Task: estimate the r²SCAN+rVV10 result for a HfSi(210) [Pnma]/BN(100) [F-43m] stack (remark: this method failed a lab check: work of separation).
Answer: work of separation 2.99 J/m²

Task: estimate the r²SCAN+rVV10 result for an In(101) [I4/mmm]/SrHfO3(001) [Pnma] stack.
Answer: shortest distance across 2.24 Å and interface dipole 0.768 eV

Q: What does r²SCAN+rVV10 give for a CaF2(111) [Fm-3m]/BAs(110) [F-43m] stack?
A: The work of separation is 0.657 J/m², the shortest distance across is 1.46 Å and the interface dipole is -1.46 eV.

Task: estimate the r²SCAN+rVV10 with HSE06 band edges result for MgBr2(0001) [P-3m1]/SnSe(100) [Pnma].
Answer: valence offset (film less substrate) -3.25 eV and conduction offset (film less substrate) 1.23 eV